DFT results

orthorhombic ScInS3 in Cmc21, orthorhombic by PET-OMAD-S+D3(BJ) (machine-learned potential) => enthalpy of formation -1.3 eV per atom
alpha-Al4SiC4 by r²SCAN => enthalpy of formation -0.3 eV per atom